Calculated properties

formula & symmetry & theory & remark & alloy formation enthalpy from the I4/mmm parent compounds LaRu2Si2N and LaRu2Ge2N [meV/atom] \\
\hline
La2Ru4SiGe3N2 & #38 & GGA-PBEsol & doubtful: the cell and its end members may not have kept one structure & 1.056 \\